Compound & Space group & System & Method & Remark & Valence band maximum below the vacuum level [eV] & experiment \\
\hline
Al$_{5}$InSe$_{4}$S$_{2}$ & - & freestanding sheet & SCAN & doubtful & 5.9 & - \\
monoclinic GeSi$_{3}$ & No. 12 & (100) face, film thickness: 12.6 Å, termination: H & DFT-LDA & - & 4.8 & - \\
zinc-blende SiGe & F-43m & (110) surface, 3.9 Å film, hydrogen-capped & DFT (PBEsol) & - & 5.0 & - \\
rhombohedral InGaSSe & No. 160 & freestanding sheet, 4-layer-thick film & PBE+D3(BJ) & doubtful & 6.1 & - \\
tetragonal BaCdAsF & No. 129 & (100) face, 6.6 Å slab & DFT (r2SCAN) & - & 3.6 & - \\
SnO$_{2}$ & - & thin film exposing the (001) face, thickness ≈ 8 Å & DFT-LDA & - & 6.8 & - \\
tetragonal HfTiO$_{4}$ & No. 119 & (100) face, 5.9 Å slab & DFT (PBE) & - & 6.6 & - \\
InAlSb2 & R3m & (11-20) surface, 11.1 Å film & DFT-LDA & - & 4.9 & - \\
monoclinic ScAl$_{3}$N$_{4}$ & No. 8 & (010) face, 4.8 Å slab & DFT (PBE) & - & 4.8 & - \\
trigonal SnSi$_{2}$Ge$_{3}$ & No. 156 & (11-20) face, film thickness: 4.1 Å, termination: H & DFT (r2SCAN) & - & 5.2 & - \\
trigonal SnGeSi & No. 156 & (11-20) face, film thickness: 6.2 Å, termination: H & r2SCAN+rVV10 & - & 4.8 & - \\
GaAs & - & (110) face, 18.3 Å slab & DFT-LDA & - & 4.9 & ionisation energy 5.4 eV (single crystal, (110) face, cleaved surface, photoelectric yield spectra) \\
monoclinic ZrTiN$_{2}$Cl$_{2}$ & No. 10 & freestanding sheet, 1L & DFT-LDA & - & 7.1 & - \\
monoclinic In$_{2}$SeS & No. 11 & freestanding sheet, 2-layer-thick film & PBE+D3(BJ) & - & 5.6 & - \\
BN & P-6m2 & sheet, 2 layers & DFT (r2SCAN) & doubtful & 6.1 & - \\
Ag3AuS2 & R32 & (0001) surface, 11.0 Å film & HSE06@PBE & - & 6.3 & - \\
trigonal Al$_{3}$PAs$_{2}$ & No. 156 & (11-20) face, 7.9 Å slab & vdW-DF-cx & - & 5.4 & - \\
monoclinic LiSbSe$_{2}$ & No. 8 & (010) face, 11.2 Å slab & DFT (PBEsol) & - & 4.7 & - \\
NaCl & - & (110) face, 6.0 Å slab & DFT (r2SCAN) & - & 6.4 & NaCl (Fm-3m): ionisation energy 8.54 eV (photoelectric threshold) \\
orthorhombic PbO & No. 31 & freestanding sheet, 2-layer-thick film & HSE06@PBE & - & 5.4 & - \\
ScN & - & thin film exposing the (001) face, approximately 9 Å thick, with Y on the outermost Sc sites & TPSS & - & 2.1 & - \\
orthorhombic CaCdS$_{2}$O$_{8}$ & No. 38 & (010) face, 10.4 Å slab & DFT (PBEsol) & - & 7.6 & - \\
trigonal TiGeCSi & No. 156 & (11-20) face, 7.3 Å slab & DFT (PBE) & - & 4.4 & - \\
InP & - & (110) face, 8.3 Å slab & DFT (PBEsol) & - & 5.2 & ionisation energy 5.69 eV (zincblende, (110) face, 300 K, photoemission) \\